r2SCAN predicts that GaCdON (P3̄m1) has a formation enthalpy of -0.76 eV atom⁻¹. r2SCAN+rVV10 gives a copper interstitial defect in SnCd₁₄Se₁₆ (Cm) a volume change on inserting one Cu atom of 19.5 Å^3 and a M_tot(host cell + one Cu atom) − M_tot(host cell) of 0.00 μB. learned potential, on a structure that it relaxed and DFT didn't gives the (0001) face of Sn₃Ir₂ (P6₃/mmc) an adsorption energy of CO predicted by a machine-learned interatomic potential on its own optimized structure, with no DFT optimization of -1.13 eV. r2SCAN predicts that Co₃NaGeO₈ (R3̄m) has a compression modulus of 71 GPa. r2SCAN+rVV10 gives the (0001) face of BiSr₂Li₃ (R3̄m) a surface energy γ of 0.55 J/m^2. r2SCAN predicts that Na (P4₂/mnm) has a compression modulus of 7 GPa. Measurements on Na (bcc, Im-3m) find a bulk modulus of 6.815 GPa. r2SCAN gives RhPd₂Te₃ (Pnma) a compression modulus of 112 GPa. r2SCAN gives Ga₃Mn₅ (Cmmm) a compression modulus of 79 GPa.